Calculated properties

Hf2Zr2Se5Te3 [Pm], two-dimensional (2D) nanosheet, 1L by PBE+D3(BJ) (remark: doubtful) → workfunction 4.9 eV
TiAu4(110) [I4/m], d_slab = 13.7 Å by DFT-PBEsol → workfunction 5.1 eV
ordered TiSi0.5Ge0.5(010) [P-6m2], d_slab = 3.5 Å by DFT-PBEsol → workfunction 4.5 eV
TiSnS4 [C2/m], two-dimensional (2D) nanosheet, 2 layers thick by PBE+D3(BJ) (remark: doubtful) → workfunction 6.3 eV
FeCu(110) [P4/mmm], d_slab = 8.7 Å by DFT-PBEsol → workfunction 4.6 eV
ordered Hf0.75Zr0.25N(100) [Imm2], d_slab = 7.9 Å by r2SCAN+rVV10 → workfunction 4.2 eV
CoNi3B2(110) [Fmm2], d_slab = 7.3 Å by DFT-PBEsol → workfunction 4.6 eV
marcasite-type ruthenium diarsenide(100) [Pnnm], d_slab = 8.1 Å by DFT-PBE → workfunction 4.7 eV
tantalum(IV) carbide, (001)-cut slab, ~9 Å thick, outermost Ta replaced by Ti by DFT-PBE → workfunction 3.9 eV
HfWO4(101) [P4/mmm], d_slab = 11.4 Å by DFT-PBEsol → workfunction 3.9 eV
PdNi2(11-20) [P-3m1], d_slab = 6.6 Å by DFT-r2SCAN → workfunction 4.5 eV
SnGeBi4Se4Te4, neutral tin-on-bismuth antisite (site 2 of 4) in a sheet, supercell size: 28 atoms by DFT-PBEsol (remark: doubtful) → workfunction 5.2 eV
HfTiSi2 [P21/m], (010) surface, 5.5 Å film by DFT-PBE → workfunction 4.0 eV
IrCoGeSi(100) [P21], d_slab = 9.3 Å by DFT-PBE → workfunction 4.6 eV
ThPd(001) [Pnma], d_slab = 5.8 Å by DFT-PBEsol → workfunction 3.1 eV
FeCoB2 [Amm2], (010) surface, 5.7 Å film by DFT-PBE → workfunction 4.7 eV
platinum dialuminide, (110)-cut slab, slab thickness of about 8 Å by DFT-PBEsol → workfunction 4.5 eV
bcc elemental iron(001) [Im-3m], d_slab = 12.5 Å by DFT-PBE → workfunction 3.4 eV [lab value: work function = 4.68 eV (bcc, single crystal, (001) face)]
Ni2AsI, (11-20)-cut slab, thickness: approx. 8 Å, indexing: ordered cell by DFT (LDA) → workfunction 4.9 eV
TiSe2, sheet by DFT-PBE → workfunction 5.3 eV
MgMnZn2Cl8, Al substituting for Zn in a sheet, 1 in 6 by DFT-PBE → workfunction 3.8 eV
alpha-titanium(II) oxide(100) [C2/m], d_slab = 12.3 Å by DFT-PBEsol → workfunction 3.2 eV [lab value: TiO (phase not stated): work function = 4.7 eV (photoemission spectroscopy)]
BeCo(110) [Pm-3m], d_slab = 5.5 Å by DFT-PBEsol → workfunction 5.0 eV
NbSSe [R3m], two-dimensional (2D) nanosheet, 2 layers thick by DFT-PBE (remark: doubtful) → workfunction 5.9 eV